With r²SCAN, we obtain for AuMgBa2 in P4/mmm a volume of 36.5 Å³/atom. With r²SCAN+D3(BJ)-ATM+SOC, we obtain for In3Al2P2As3 in R3m a volume of 24.8 Å³/atom. Calculations on argon in Pm-3n (at 3 GPa) with DFT-LDA yield a volume of 24.9 Å³/atom. With DFT-LDA, we obtain for CuRhHf4 in P4/mmm a volume of 17.6 Å³/atom.